Task: estimate the r2SCAN+U, quasi-harmonic to first order result for MnSiF6 (No. 148).
Answer: r2SCAN+U mean linear CTE at room temperature 24.6 ×10⁻⁶ K⁻¹, mean Grüneisen coefficient at room temperature using Hubbard-corrected r2SCAN 0.59, r2SCAN+U thermal pressure coefficient at room temperature 1.54 MPa/K, axial thermal expansivity α_a at room temperature using r2SCAN with a Hubbard U correction 38.5 ×10⁻⁶ K⁻¹, coefficient of linear thermal expansion in the b direction at room temperature calculated with r2SCAN+U 38.5 ×10⁻⁶ K⁻¹ and linear thermal expansion coefficient α_c at room temperature calculated with r²SCAN+U -3.3 ×10⁻⁶ K⁻¹

Task: estimate the r2SCAN+U, quasi-harmonic to first order result for Gd2Cu(SO4)2(TeO3)2 (No. 2).
Answer: r2SCAN+U mean linear CTE at room temperature 13.6 ×10⁻⁶ K⁻¹, average linear CTE (300–1000 K, r2SCAN+U) 14.8 ×10⁻⁶ K⁻¹, mean Grüneisen coefficient at room temperature using Hubbard-corrected r2SCAN 0.99 and r2SCAN+U thermal pressure coefficient at room temperature 2.13 MPa/K